Within r2SCAN, an In atom (bonded to 6 O; 3.67 Å from the defect) (the higher in shift of 2 such) at an O vacancy (charge 0; the missing O was bonded to 2 In and 1 Ga; nearest metals In at 1.6 Å, Ga at 1.7 Å, In at 2.6 Å, In at 3.3 Å and In at 3.6 Å) in indium gallium oxide (amorphous, 2 In per 1 Ga) (remark: not checked against measurements; a learned potential made the glass; with the core hole its sign may differ) is found to have an initial-state ΔBE(In 1s) vs. the In mean in the defect-free film of -0.10 eV and an initial-state chemical shift of the In 1s XPS binding energy from the same atom's defect-free value of 0.00 eV.
Within r2SCAN, an O atom (bonded to 4 Zn; 3.00 Å from the defect) at interstitial H (charge +1; as a hydroxyl; nearest metals Zn at 2.2 Å, Ga at 2.5 Å, Zn at 2.5 Å, Zn at 2.9 Å and Ga at 3.0 Å) in amorphous Ga-Zn oxide (Ga:Zn = 1:2) (remark: not checked against measurements; a learned potential made the glass; without the cell's charged background, about 0.2 eV higher per unit of positive charge; with the core hole its sign may differ) is found to have an initial-state ΔBE(O 1s) vs. the O mean in the defect-free film of 0.38 eV and an initial-state chemical shift of the O 1s XPS binding energy from the same atom's defect-free value of 0.37 eV.
A C atom (bonded to H, 2 C and Zr; one of 5 alike) of intact adsorbed ZrCp(NMe2)3 on fluorinated monoclinic HfO2(-111), with 18.3 F per nm² (coverage 0.76 per nm²) was studied in r2SCAN+rVV10 (remark: the surface is metastable, as it has a lower form; partly dissociated, with a bond stretched by over 18%; a bond of the surface opens), where its bond length d(C-H) equals 1.08 Å, its length of the shortest carbon–carbon bond equals 1.41 Å, its upper end of the C–C bond-length range equals 1.42 Å, its bond length d(C-Zr) equals 2.51 Å and its z coordinate relative to the highest non-hydrogen atom of the slab without adsorbate equals 3.5 Å.
The reaction N-Zr(NMe2)3* + N2H4 → N-Zr(NMe2)2(NHNH2)* + HNMe2 (co-reactant's ligand exchange; following N-H* + Zr(NMe2)4 → N-Zr(NMe2)3* + HNMe2; the grafted Zr is bonded to one NH and one NH2 of the surface) on β-Si3N4(0001) with 6.0 NH2 and 6.0 NH per nm² (1.50 nm² cell) was studied in r2SCAN+rVV10, where its position of the slab's highest filled level on the vacuum scale following the reaction and release of any volatile product equals -4.21 eV, its slab LUMO energy relative to vacuum after the reaction step (any gaseous product removed) equals -0.95 eV and its difference in surface-normal dipole per cell, reacted surface without any gaseous product minus the step's starting surface (positive towards the vacuum) equals 0.18 e Å.
interstitial H near the interface of SiO2 on Si0.75Ge0.25(110) strained to Si (9.5 Å into the Si0.75Ge0.25 from interface 2, bonded to 2 Si at charge +1, bonded to 1 Si at charge -1) was studied in HSE06 (remark: one site in one model), where its total spin magnetization in charge state +1 equals 0.00 μ_B, its minimum bond length at the H atom (H–Si bond), charge state +1 equals 1.595 Å and its IAO partial charge on H (charge state +1) equals -0.13 e.
Within B2GP-PLYP-D3(BJ)//ωB97X-D3(BJ), the gas-phase dissociative electron attachment e⁻ + CoFCl(tmeda) → CoF(tmeda)⁻ (as loosely held pieces) + Cl (tmeda: tetramethylethylenediamine) (remark: not checked against measurements) is found to have a thermodynamic threshold energy at 0 K of 4.93 eV.
An O atom (bonded to 4 Zn; 3.26 Å from the defect) at an O vacancy holding two H (charge +2; as one H on metal and a hydroxyl; the missing O was bonded to 4 Zn; nearest metals Zn at 1.8 Å, Zn at 2.1 Å, Zn at 2.7 Å, Zn at 2.9 Å and Ga at 3.5 Å) in amorphous phase of In-Ga-Zn-O with 1:3:6 cation stoichiometry was studied in LAK on r2SCAN geometries (remark: such values missed their lab check; a learned potential made the glass), where its oxygen-17 quadrupolar coupling C_Q equals 1.66 MHz.
The recoil ejection of GeCl from the surface of Si0.5Ge0.5(100)-(2×1):H, one H per dimer atom, with an Cl areal density of 6.5 nm⁻² replacing H (recoil: 7.902 eV to whole GeCl, direction: outward normal, Ge-Si bonds to surface: 3, depth of group's Ge below highest atom: 2.09 Å, cell: 1.22 nm², temperature: 0 K, one trajectory) was studied in r2SCAN molecular dynamics, where its Ek of GeCl normal to the surface (t = 163.43 fs) equals 0.81 eV and its Ek of GeCl normal to the surface (t = 211.13 fs) equals 0.51 eV.
Within harmonic transition-state theory on RPBE//rev-vdW-DF2, the reaction Rh(cyclo[CCH2CH2CHCHCH2CH2CH])(Cp)* → Rh(Cp)* + cyclo[CCH2CH2CHCHCH2CH2CH]* on Rh(100) (remark: an adsorbate's ring lies on the surface, and has nearly left its metal; the barrier may be too low, as DFT didn't follow the whole path; the barrier may be far too high, as the path may not begin at the reactant's lowest pose) is found to have a log10 k_fwd (s⁻¹) at 200 °C of 3.3, a log10 k_fwd (s⁻¹) at 300 °C of 5.1 and a log10 k_fwd (s⁻¹) at 400 °C of 6.3.
A Cl atom (bonded to Hf, and to Ga of the surface) of intact adsorbed HfCl4 on clean In0.5Ga0.5As(110) slab (at a coverage of 0.69/nm²) was studied in PBEsol ΔSCF on r2SCAN+rVV10 geometries (remark: not checked against measurements; the alloy is an ordered stand-in), where its EB(Cl 2p3/2) − EB(Cl 2p3/2, Cl bonded to Hf in HfCl4 gas) equals -2.38 eV.
An O atom (bonded to 2 In and 1 Zn; 3.50 Å from the defect) at interstitial H (charge -1; as a hydroxyl; nearest metals Zn at 2.2 Å, Zn at 2.4 Å, Zn at 2.5 Å, In at 3.0 Å and In at 3.1 Å) in amorphous phase of In-Ga-Zn-O with 3:2:1 cation stoichiometry was studied in r2SCAN (remark: not checked against measurements; a learned potential made the glass; the structure isn't a minimum in HSE06; it may ionize in a larger cell; metals trap two of the electrons, and in HSE06 such forms are almost never as stable as charge +1; without the cell's charged background, about 0.2 eV higher per unit of positive charge; with the core hole its sign may differ), where its initial-state ΔBE(O 1s) vs. the O mean in the defect-free film equals -0.34 eV and its initial-state chemical shift of the O 1s XPS binding energy from the same atom's defect-free value equals -0.09 eV.
Within PBEsol on HSE06 geometries, Pd on Zr's site in monoclinic ZrO2 [P21/c] (charge +1, spin 1/2, about C1 symmetry, nucleus: Pd with 6 O at 1.94 to 2.11 Å, part of the defect, 2.0 Å from the atom with the most spin) (remark: transition-metal guests' couplings missed their lab check; a lower, rearranged state exists; the orbital term is left out, and may be large) is found to have an axial term (A∥ − a)/2 of the hyperfine interaction with the palladium-105 nucleus of 10.2 MHz.
An O atom (bonded to 2 In and 2 Zn; 3.86 Å from the defect) at interstitial H (charge -1; as a hydroxyl; nearest metals Zn at 2.2 Å, Zn at 2.4 Å, Zn at 2.5 Å, In at 2.7 Å and In at 2.7 Å) in indium zinc oxide (amorphous, 1 In per 2 Zn) was studied in r2SCAN (remark: not checked against measurements; a learned potential made the glass; metals trap two of the electrons, and in HSE06 such forms are almost never as stable as charge +1; includes a lasting rearrangement of the glass; without the cell's charged background, about 0.2 eV higher per unit of positive charge; with the core hole its sign may differ), where its initial-state ΔBE(O 1s) vs. the O mean in the defect-free film equals -0.29 eV and its initial-state chemical shift of the O 1s XPS binding energy from the same atom's defect-free value equals 0.33 eV.
Within r2SCAN on r2SCAN+rVV10 geometries, a C atom (bonded to O and Co, and to Cu of the surface; one of 4 alike) of intact adsorbed dicobalt hexacarbonyl tert-butylacetylene on bare Cu(111) (coverage 0.67 per nm²) (remark: partly dissociated, with a bond stretched by over 18%) is found to have a ground-state partial charge on C from Bader analysis of 0.84 e, a Bader charge on core-ionised C, counting the hole's positive charge of 0.18 e, a core-hole-induced increase in the adsorbate's Bader electron count (overestimates CT) of 0.93 and a peak-to-peak variation of the initial-state carbon 1s shift among like atoms of 0.17 eV.
Within PBE0-D3(BJ)/SMD//B3LYP-D4, the aqueous cleavage of the Si-As bond of SiF3-AsH2 (a cluster model of arsenic-doped silicon) by HF (microsolvated by 3 extra waters, 1 mol/L etchant, associative route) (remark: this method missed its lab check) is found to have a largest free energy barrier at 25 °C measured from the reactants or any preceding minimum of 49.9 kJ/mol and a per-bond log10 TST rate (rate in s⁻¹) for 1 M etchant at T = 25 °C of 4.1.
AlCl3 adsorbed on Al/Cu-terminated η2-CuAl(001) (axes b < c < a) was studied in r2SCAN+rVV10//rev-vdW-DF2 (remark: the same calculation in rev-vdW-DF2 missed its lab check), where its binding energy to the surface (negative if bound) equals -2.38 eV and its E_f [reference phases: Al(s), HCl(g), H2(g)] equals -5.50 eV.